C14H10N6 (P-1) by r²SCAN+rVV10 -> volume 9.8 Å³/atom
La2NF2 (P-3m1) by r²SCAN+rVV10 -> volume 16.9 Å³/atom
Ba20Ru11IrO48 (Pm) by DFT-r2SCAN -> volume 15.9 Å³/atom
Rb2MnI6 (Fm-3m) by r²SCAN+U+rVV10 -> volume 38.8 Å³/atom
C12H15ClO3 (P-1) by r²SCAN+rVV10 -> volume 8.8 Å³/atom
Sr6La3Cu3Ti3O20 (Cm) by DFT-r2SCAN -> volume 13.0 Å³/atom
MnPd2Au (P4/mmm) by DFT-r2SCAN -> volume 15.5 Å³/atom
Y3Nb3Ru10B4 (Amm2) by DFT-r2SCAN -> volume 14.2 Å³/atom
RbAg2NbSe4 (Ama2) by r²SCAN+rVV10 -> volume 29.5 Å³/atom
Ta2Cr4Zn3N3 (C2/c) by DFT-r2SCAN -> volume 11.6 Å³/atom
KLiNbBr6 (C2/c) by r²SCAN+rVV10 -> volume 31.3 Å³/atom
Cs2KPBr6 (P21/c) by r²SCAN+rVV10 -> volume 35.5 Å³/atom
CoNiPd (C2/m) by DFT-r2SCAN -> volume 12.2 Å³/atom
Ba2AlSbO6 (Fm-3m) by DFT-r2SCAN -> volume 12.7 Å³/atom
AlCrW2O8 (P2/c) by r²SCAN+U -> volume 10.3 Å³/atom
Mo2CuGa5 (P-4m2) by DFT-r2SCAN -> volume 14.5 Å³/atom